compound	symmetry	method	result
BiYbBr6	#146	HSE	theoretical E_g 2.21 eV
CeCaO2Te	#107	r²SCAN shifted to the HSE06 gap with spin–orbit coupling	theoretical absorption threshold measured from the band-gap energy 0.08 eV; direct optical absorption onset E_onset at 10 μm⁻¹ 1.11 eV; absorption coefficient at 589 nm from direct transitions 26 per μm; maximum theoretical PV efficiency for a 0.5-micrometer-thick absorber (direct absorption only) 25.1 %
Na3Ca2TaO6	Fddd	r²SCAN	V_zz at the Ca nucleus 2.95 ×10²¹ V/m²; EFG asymmetry parameter η at the Ca site 0.16; Ca quadrupolar coupling magnitude 2.91 MHz; highest-frequency Ca NQR line 0.623 MHz; V_zz at the Ta nucleus -3.73 ×10²¹ V/m²; EFG asymmetry parameter η at the Ta site 0.71
Rb2Li14Sn3O14	Immm	r²SCAN	Rb 4p orbital occupancy per atom 5.9; barycentre of the filled part of the Rb 4p band referenced to the valence band edge E_v -9.68 eV; Sn 5s orbital occupancy per atom 0.7; barycentre of the filled part of the Sn 5s band referenced to the valence band edge E_v -5.60 eV; Sn 5p orbital occupancy per atom 1.0; barycentre of the filled part of the Sn 5p band referenced to the valence band edge E_v -3.11 eV